{"formula": "Ca3MgSnTe5", "sg": "P3m1", "case": "interstitial H", "xc": "the study of a defect (r2SCAN+rVV10, against HSE06's band edges, with one trapped carrier's self-interaction removed)", "defect formation energy for a midgap Fermi level, minimized over the allowed atomic chemical potentials [eV]": 0.32}
{"formula": "Zn3IO6", "sg": "R3", "xc": "DFT (r2SCAN)", "G [GPa]": 38, "E [GPa]": 104}
{"formula": "TaNbPb", "sg": "P4/nmm, tetragonal", "xc": "DFT (r2SCAN)", "G [GPa]": 28, "E [GPa]": 74}
{"formula": "PdGa5Al3O14(001) surface", "sg": "Cm, monoclinic", "xc": "DFT (r2SCAN)", "E_surf [J/m^2]": 1.54}